DFT results

DFT-r2SCAN run on cubic Si (silicon) (Fd-3m), (111)[11-2] shear at a constant hydrostatic pressure of 4 GPa, other stress components relaxed, stress and strain relative to the hydrostatic state finished: τ_true(γ = 21%) = 7.88 GPa, τ_true(γ = 24.5%) = 8.21 GPa, τ_true(γ = 28%) = 8.52 GPa, τ_true(γ = 31.5%) = 8.54 GPa, τ_true(γ = 35%) = 8.53 GPa, τ_true(γ = 38.5%) = 8.42 GPa
DFT-r2SCAN run on AlN (aluminum nitride) (P6_3mc), ordered alloy with calcium at a site fraction x = 1/8 on the aluminum sublattice, wurtzite structure, neutral Al7CaN8 cell of symmetry Cm, in shear on (10-10) along [-12-10], other stresses relaxed (remark: the cell distorts with no load, and only one orientation of that was followed) finished: τ_true(γ = 21%) = 12.1 GPa, τ_true(γ = 21.9%) = 12.0 GPa, τ_true(γ = 22.8%) = 11.6 GPa, τ_true(γ = 24.5%) = 3.80 GPa